Simulation summary

Si3CO8 in C2, no. 5 / SevenNet-0+D3(BJ) (machine-learned potential) / ΔE_f: -2.30 eV/atom
BiAsTe in Pnma / LDA (VWN) (remark: doubtful: the gap is so narrow that the bands may be crossed or inverted) / calculated energy gap: 0.13 eV